DFT results

Task: estimate the GFN1-xTB (tight binding) result for In3Al3NP5 [P3m1] (at 4.5 GPa) (remark: without LO-TO splitting).
Answer: highest Γ-point phonon frequency 461 cm-1

Q: What does LDA give for CaSF [C2/m]?
A: The bulk modulus is 73 GPa.

Task: estimate the PBEsol result for Hf₂ZrTi₃N₆ [C2/m, No. 12] (at 12 GPa).
Answer: V/N 10 Å³ per atom

Q: What does PET-OMat-S+D3(BJ) (machine-learned potential) give for Li₃BaSr₂P₃ [R32, No. 155]?
A: The v_t (polycrystal) is 2.841 km s⁻¹ and the Debye characteristic temperature from elastic data is 331.8 K.

Q: What does HSE06 give for BaSbAs [P2₁/m, No. 11]?
A: The V/N is 32 Å³ per atom.

Q: What does HSE06 give for CaSc2O4 [Fd-3m]?
A: The calculated band-gap energy is 5.6 eV.

Task: estimate the HSE12+SOC result for MgPt4AgSb [P4/mmm].
Answer: calculated band-gap energy 0.0 eV

Task: estimate the PBEsol result for Rb₂MgI₄ [I4/mmm, No. 139].
Answer: V/N 42 Å³ per atom